Computed values

r2SCAN-D4/SMD//B3LYP-D4 predicts that the aqueous etch step in which water breaks the Si-H bond of SiGe (modeled as the cluster SiH2(GeH3)-H) (microsolvated by 3 additional waters, in pure water, direct adduct-free channel) (remark: this method missed its lab check) has a relative Gibbs energy of the pre-reactive complex (25 °C, separated reactants as zero) of 22.5 kJ/mol, a Gibbs free energy of activation for Si–O bond formation, Si–H bond cleavage and 4 H transfers at 25 °C relative to the separated reactants of 112.2 kJ/mol and a G(product complex) − G(separated reactants) at 25 °C of -38.0 kJ/mol.